Calculations on SnNbS2 (P6_3/mmc) with r²SCAN+rVV10 yield an E_form of -1.0 eV/atom.